First-principles data

A neutral vacant vanadium site in vanadium carbide (Fm-3m) (reconstructed, with host C displaced off the lattice sites, removed V referred to the pure element) was studied in PBEsol on rescaled r2SCAN geometries (remark: not checked against measurements; run without spin, though r2SCAN would give the crystal moments), where its defect formation energy equals 4.19 eV. A neutral vacant Ta site in tantalum carbide (Fm-3m) (removed Ta referred to the pure element) was studied in RPBE on rescaled r2SCAN geometries (remark: not checked against measurements), where its defect formation energy equals 3.33 eV. A neutral vacant Si site in ruthenium monosilicide (Pm-3m) (removed Si referred to the pure element) was studied in RPBE on rescaled r2SCAN geometries (remark: not checked against measurements), where its defect formation energy equals 0.44 eV. Within RPBE on rescaled r2SCAN geometries, a neutral Ni vacancy in Ni3Si (Pm-3m) (removed Ni referred to the pure element) (remark: not checked against measurements) is found to have a defect formation energy of 1.45 eV. A neutral vacant Zr site in zirconium carbide (Fm-3m) (reconstructed, with host C displaced off the lattice sites, removed Zr referred to the pure element) was studied in PBEsol on rescaled r2SCAN geometries (remark: not checked against measurements), where its defect formation energy equals 7.74 eV. A neutral vacant C site in ditungsten carbide (P-31m) (the lowest of the inequivalent C sites, removed C referred to the pure element) was studied in r2SCAN+rVV10 on rescaled r2SCAN geometries (remark: not checked against measurements), where its defect formation energy equals 0.10 eV. A neutral vacant W site in tungsten carbide (P-6m2) (removed W referred to the pure element) was studied in DFT (r2SCAN) (remark: not checked against measurements), where its defect formation energy equals 6.42 eV. A neutral vacant Ni site in Al3Ni2 (P-3m1) (removed Ni referred to the pure element) was studied in PBEsol on rescaled r2SCAN geometries (remark: not checked against measurements), where its defect formation energy equals 2.06 eV. Experimentally, Al (fcc, Fm-3m) has a vacancy formation energy of 0.66 eV (quenching). Within PBEsol on rescaled r2SCAN geometries, a neutral single vacancy in aluminum (Fm-3m) (remark: not checked against measurements) is found to have a defect formation energy of 0.73 eV. Within r2SCAN+rVV10 on rescaled r2SCAN geometries, a neutral vacant Zr site in zirconium diboride (P6/mmm) (removed Zr referred to the pure element) (remark: not checked against measurements) is found to have a defect formation energy of 5.39 eV. A neutral vacant Sc site in AlSc (Pm-3m) (removed Sc referred to the pure element) was studied in DFT (r2SCAN) (remark: not checked against measurements), where its defect formation energy equals 1.27 eV. Within DFT (r2SCAN), a neutral vacant Ti site in RuTi (Pm-3m) (removed Ti referred to the pure element) (remark: not checked against measurements) is found to have a defect formation energy of 3.86 eV. Within RPBE on rescaled r2SCAN geometries, a neutral vacant Si site in tungsten disilicide (I4/mmm) (removed Si referred to the pure element) (remark: not checked against measurements; vacancy energies converge slowly with the cell's size in this crystal) is found to have a defect formation energy of 1.74 eV. A neutral Al vacancy in TiAlN2 (I41/amd) (reconstructed, with one Ti atom moved from its own site to a site of Al, removed Al referred to the pure element) was studied in r2SCAN+rVV10 on rescaled r2SCAN geometries (remark: not checked against measurements), where its defect formation energy equals 1.09 eV. Within DFT (r2SCAN), a neutral vacant Ti site in AlNTi2 (P6_3/mmc) (removed Ti referred to the pure element) (remark: not checked against measurements) is found to have a defect formation energy of 3.65 eV. A neutral vacant Ti site in titanium diboride (P6/mmm) (removed Ti referred to the pure element) was studied in r2SCAN+rVV10 on rescaled r2SCAN geometries (remark: not checked against measurements), where its defect formation energy equals 5.31 eV.